Computed values

YScGaN3 (space group Imm2, #44), P = 2.5 GPa
functional: DFT (r2SCAN)
harmonic mean of the directional hole effective masses: 0.502 mₑ

LiNbRhGa (space group F-43m, #216)
functional: DFT (r2SCAN)
harmonic mean of the directional hole effective masses: 0.279 mₑ
Hill-averaged shear modulus GH: 81.96 GPa
E_VRH: 210.9 GPa
single-crystal elastic constant C11: 226.6 GPa
single-crystal elastic constant C12: 133.7 GPa

Li2GeBr4 (space group I4/mmm, #139)
functional: BEEF-vdW
harmonic mean of the directional hole effective masses: 0.269 mₑ

Li2ZnSnS4 (space group P-42c, #112)
functional: WC
harmonic mean of the directional hole effective masses: 0.580 mₑ

KAg2AuS2 (space group C2/c, #15)
functional: DFT (LDA)
harmonic mean of the directional hole effective masses: 0.506 mₑ

CaF2 (space group Fm-3m), +1% uniaxial strain along [111], other dimensions held
functional: DFT-PBEsol
harmonic mean of the directional hole effective masses: 1.994 mₑ
elastic strain energy: 0.532 meV/atom
σ_uniaxial (tensile > 0): 1.253 GPa

TlGaSSe (space group P3m1)
functional: r2SCAN+D3(BJ)
harmonic mean of the directional hole effective masses: 0.329 mₑ
Hill-averaged shear modulus GH: 16.24 GPa
E_VRH: 40.64 GPa
single-crystal elastic constant C11: 80.44 GPa
single-crystal elastic constant C12: 24.05 GPa

CO2 (space group Pbcn, #60), P = 3 GPa
functional: r2SCAN-L
remark: doubtful
harmonic mean of the directional hole effective masses: 2.655 mₑ

CSe2 (space group P42/mnm, #136), P = 3 GPa
functional: rVV10
remark: doubtful
harmonic mean of the directional hole effective masses: 0.520 mₑ

BePb5S4Te2 (space group P3m1, #156)
functional: DFT-PBEsol
harmonic mean of the directional hole effective masses: 1.161 mₑ

ordered In0.2Ga0.2Al0.6P (space group R3m, #160), +1.2% biaxial strain parallel to (0001)
functional: DFT (r2SCAN)
harmonic mean of the directional hole effective masses: 0.354 mₑ
elastic strain energy: 3.504 meV/atom
half-trace of the in-plane stress tensor (compression negative): 2.174 GPa

C20H10N4O2 (space group P-1, #2), P = 1 GPa
functional: r2SCAN+rVV10
harmonic mean of the directional hole effective masses: 2.715 mₑ

Rb4F3Br (space group Pmmm, #47), fixed Cs4F3Br cell
functional: DFT (r2SCAN)
remark: doubtful
harmonic mean of the directional hole effective masses: 2.159 mₑ

K2SCl4Br2 (space group I4/mmm)
functional: SCAN
harmonic mean of the directional hole effective masses: 1.476 mₑ

C6HF2N3O6 (space group C2, #5), P = 1.5 GPa
functional: PBEsol+D3(BJ)
harmonic mean of the directional hole effective masses: 3.917 mₑ

KYbBr3 (space group Pm-3m), +0.75% biaxial strain in the (111) plane
functional: GAM
remark: doubtful
harmonic mean of the directional hole effective masses: 1.489 mₑ